DFT results

Within r²SCAN + SOC, conduction electrons in CdHgMg2S4 (space group No. 121) is found to have an absolute Seebeck coefficient S(T = 900 K) at doping level N = 1e+18 cm⁻³ of -447 uV/K, an absolute Seebeck coefficient S(T = 900 K) at doping level N = 1e+19 cm⁻³ of -254 uV/K and an absolute Seebeck coefficient S(T = 900 K) at doping level N = 1e+20 cm⁻³ of -98 uV/K.
quadruple perovskite Bi2CdCl12Cs4 was studied in r²SCAN+rVV10, where its E_above_hull equals 0.0 meV atom⁻¹, its cohesive energy Ec equals 3.15 eV per atom, its mass density equals 4.08 g/cc and its ΔEf with SOC equals -1.771 eV per atom.